First-principles data

At the LDA level, a neutral rubidium monovacancy (8-fold site) in Rb3TaO8 in No. 121 (24-atom cell, from the pure elements) shows a formation energy E_f of 4.39 eV.
At the WC level, a substitutional zirconium impurity at the scandium site (site 2 of 2) in scandium aluminate in No. 146 (1 in 8) (remark: doubtful: it includes the strain energy of another functional's geometry) shows an energy of substitution of 2.51 eV.
According to SevenNet-l3i5 (machine-learned potential), tricobalt boride in No. 62 has a formation energy of -0.23 eV per atom.
At the PBEsol level, a substitutional silicon impurity at the indium site (site 3 of 3) in PtHgIn in No. 156 (1 in 12) shows an energy of substitution of 0.17 eV.